{"formula": "Ni₁₃Pt₂", "sg": "No. 2", "case": "(1 0 0) surface", "xc": "DFT (r2SCAN)", "surface energy [J/m2]": 2.16}
{"formula": "Ca₅PtSi₂", "sg": "No. 140", "case": "(3 0 1) surface", "xc": "DFT (PBEsol)", "surface energy [J/m2]": 0.79}
{"formula": "BaMn₂SbP", "sg": "No. 107", "case": "(0 0 1) surface", "xc": "DFT (r2SCAN)", "surface energy [J/m2]": 0.61}
{"formula": "K₂Mg₂TeO₆", "sg": "No. 12", "case": "(0 0 1) surface", "xc": "DFT (r2SCAN)", "remark": "may be polar", "surface energy [J/m2]": 1.91}
{"formula": "ZrMoN₂", "sg": "No. 194", "case": "(10-15) surface", "xc": "DFT (r2SCAN)", "surface energy [J/m2]": 1.22}
{"formula": "cesium silver indium chloride double perovskite", "sg": "No. 225", "case": "(1 1 1) surface", "xc": "DFT (r2SCAN)", "remark": "may be polar", "surface energy [J/m2]": 0.39}
{"formula": "Pt₃Ga₂As", "sg": "No. 62", "case": "(0 1 0) surface", "xc": "DFT (r2SCAN)", "surface energy [J/m2]": 1.15}
{"formula": "InPa2S6", "sg": "P-3", "case": "(10-10) surface", "xc": "r²SCAN+rVV10", "surface energy [J/m2]": 0.57}
{"formula": "Ni₃GaSi₂", "sg": "No. 191", "case": "(0001) surface, nonmagnetic calculation", "xc": "DFT (r2SCAN)", "surface energy [J/m2]": 1.80}
{"formula": "MgSnN2", "sg": "Pna21", "case": "(110) surface", "xc": "DFT (r2SCAN)", "surface energy [J/m2]": 1.77}
{"formula": "lithium aluminium hydride (LiAlH₄)", "sg": "No. 14", "case": "(0 1 0) surface", "xc": "DFT (r2SCAN)", "surface energy [J/m2]": 0.49}
{"formula": "CsTaSeS₂", "sg": "No. 36", "case": "(1 0 0) surface", "xc": "r²SCAN+rVV10", "surface energy [J/m2]": 0.31}
{"formula": "Nb₂Mn", "sg": "No. 139", "case": "(1 0 2) surface, nonmagnetic calculation", "xc": "DFT (r2SCAN)", "surface energy [J/m2]": 2.72}
{"formula": "Ti₂NbV", "sg": "No. 44", "case": "(1 0 1) surface", "xc": "DFT (r2SCAN)", "surface energy [J/m2]": 2.04}
{"formula": "MgTi₂Se₃", "sg": "No. 194", "case": "(10-14) surface", "xc": "DFT (r2SCAN)", "remark": "perhaps lowered by a distortion", "surface energy [J/m2]": 0.69}
{"formula": "CaNi₄P₂", "sg": "No. 136", "case": "(2 1 1) surface, nonmagnetic calculation", "xc": "DFT (r2SCAN)", "surface energy [J/m2]": 1.41}